Calculated properties

SOGGA gives the ordered Mg$_{0.4}$Hg$_{0.2}$Zn$_{0.4}$Te(100) surface in Imm2, No. 44 (8.9 Å slab) a calculated VBM–CBM gap of 1.67 eV. HSE06 predicts that the ordered Cd$_{0.25}$Zn$_{0.75}$S$_{0.5}$Se$_{0.5}$(010) surface in Cm, No. 8 (9.9 Å slab) has a calculated VBM–CBM gap of 2.85 eV. HSE06 gives a thin film exposing the (100) face of Co-Pt-Ni compound CoPt$_2$Ni (t$_{film}$ ≈ 9 Å, surface ∥ parent {110}_tet, Sn replacing the outermost Pt) a calculated VBM–CBM gap of 0.00 eV. HISS gives Zr4CN3 in P-3m1 a calculated VBM–CBM gap of 0.00 eV. HSE06 gives the ordered Sn$_{0.4}$Ge$_{0.6}$Te(010) surface in Cm, No. 8 (8.5 Å slab) a calculated VBM–CBM gap of 0.85 eV. HSE06 gives In4AlP4Sb in I-4m2 a calculated VBM–CBM gap of 1.04 eV. PBEsol+D3(BJ) gives the Zn$_3$BeSeTe$_3$(010) surface in Cm, No. 8 (10.3 Å slab) a calculated VBM–CBM gap of 1.86 eV. LDA gives a (11-20)-oriented surface of molybdenum manganese gallium carbide (MoMnGaC) in P-3m1, No. 164 (7.4 Å slab) a calculated VBM–CBM gap of 0.00 eV.